ZrNbN<sub>2</sub> (P-6m2), (0001) in-plane biaxial strain of -1.5% / SevenNet-l3i5 (machine-learned potential) / strain energy per atom: 8.757 meV/atom / direction-averaged in-plane stress σ<sub>ip</sub> (positive for tension): -8.239 GPa